[DFT-r2SCAN] CaIrAl6 in P4/mmm: zz component of the Ir electric-field-gradient tensor in its principal axis system = 6.44 ×10²¹ V/m², iridium electric field gradient (EFG) asymmetry parameter = 0.00